GeSi₅N₈ (Pm, No. 6), neutral Vac_Si center (site 2 of 5), supercell size: 28 atoms by GGA-PBE → net μ_spin per cell 4 μB
Ga2TeSe (P-6m2), neutral Te vacancy, 32-atom cell by PBE+D3(BJ) → mean radial displacement of the defect's first coordination shell (positive outward) -0.312 Å, largest displacement magnitude among host-lattice atoms 0.332 Å
AlVC₂ (P6₃mc, No. 186), Si_Al center, 1 of 8 replaced by GGA-PBEsol → a 3.282 Å, unit cell dimension c 9.741 Å, average of the 4 shortest interatomic distances from the doping site 1.889 Å, volumetric strain based on volume per atom -1.243 %
ZrSi2 (Fddd), (110) surface, 4.4 Å film by r²SCAN → specific surface energy 1.73 J m-2
3R-niobium diselenide (R3m, No. 160), 2D slab, thickness of 2 layers by GGA-PBEsol → density of states within about 0.2 eV of the Fermi energy 0.842 states/eV per atom
rock-salt thallium(I) bromide (110) (Fm3̄m, No. 225), 18.6 Å thick film by PET-MAD-S 1.6 (machine-learned potential) → specific surface energy 0.17 J m-2
ZrTi₄N₅ (110) (I4/mmm, No. 139), 8.5 Å thick film by PET-MAD-S 1.6 (machine-learned potential) → specific surface energy 1.24 J m-2
Li12WMoN8 (P-4m2) by HSE06@PBE → computed maximum bandgap in the neighbourhood of the Fermi energy 4.178 eV, computed ε(lowest unoccupied) − ε(highest occupied) 4.178 eV
SnGeSi₁₄ (Amm2, No. 38) by PET-MAD-S 1.6 (machine-learned potential) → bulk modulus B_0 82 GPa
B₂S₂Te, neutral Vac_S center in a sheet, 35-atom cell, μ_i = μ_i(pure element) by MACE-MPA-0 (machine-learned potential) → formation enthalpy 2.94 eV
NiAs-type aluminum phosphide, C_P center, -0.5% (0001) epitaxial strain, dopant fraction 1/36 by GGA-PBEsol (remark: doubtful) → density of states within about 0.4 eV of the Fermi energy 0.190 states/eV per atom
Sc₂AlN₃ (Immm, No. 71), Pb_Sc center, 1 of 10 replaced by r²SCAN (remark: doubtful: it includes the strain energy of another functional's geometry) → substitution energy 8.12 eV
aluminum nitride (110) (F4̄3m, No. 216), 6.2 Å thick film by PBE+D3(BJ) → valence band maximum below the vacuum level 5.73 eV [observed: AlN (P63mc): ionisation energy = 9.5 eV (air-exposed epitaxial film, unchanged after sputter and anneal, synchrotron ARUPS)]
YInAlGaO6 (R3), Sn substituting for In, 1 in 4 by GGA-PBE → highest spin moment of any atom 0.559 μB
La2SbBi (R-3m) by GGA-PBEsol → density of states within about 0.2 eV of the Fermi energy 0.161 states/eV per atom, Fermi-surface average of v_F 5.114 10⁵ m/s
B12AsP (R3m), neutral B vacancy (site 3 of 4), 56-atom cell by HSE06@PBE (remark: doubtful) → computed maximum bandgap in the neighbourhood of the Fermi energy 0.916 eV
In₃P₂As (Imm2, No. 44), neutral Vac_As center, 30-atom cell, μ_i = μ_i(pure element) by GGA-PBE (remark: doubtful: it includes the strain energy of another functional's geometry) → formation enthalpy 2.10 eV
SnSSe (P3m1), As substituting for Se (site 2 of 3), 1 in 12 by PBEsol+D3(BJ) (remark: doubtful: the moment doesn't fit the electron count, so bands are partly filled on this k-mesh) → net μ_spin per cell 0.776 μB, highest spin moment of any atom 0.220 μB
SnSiC₂ (P3m1, No. 156), Bi_Sn center (site 1 of 3), 1 of 9 replaced by HSE (remark: doubtful) → net μ_spin per cell 0.500 μB, highest spin moment of any atom 0.068 μB
TaRuNiAl (110) (P4mm, No. 99), 10.7 Å thick film by SevenNet-0 (machine-learned potential) → specific surface energy 1.61 J m-2
TiCuAl₄ (I4/mmm, No. 139), Ge_Al center, 1 of 16 replaced by GGA-PBE (remark: doubtful) → density of states within about 0.4 eV of the Fermi energy 0.661 states/eV per atom
1T-hafnium diselenide, 2D slab, thickness of 4 layers by MS2 → EA 5.18 eV
AlGa2As3 (Imm2), Zn substituting for Ga, 1 in 10 by GGA-PBE → a 4.050 Å, lattice constant b 12.16 Å, unit cell dimension c 5.745 Å, average of the 4 shortest interatomic distances from the doping site 2.468 Å, volumetric strain based on volume per atom -0.217 %
rock-salt TiN (Fm-3m), (001) surface, 16.8 Å film by GGA-PBEsol → density of states within about 0.2 eV of the Fermi energy 0.408 states/eV per atom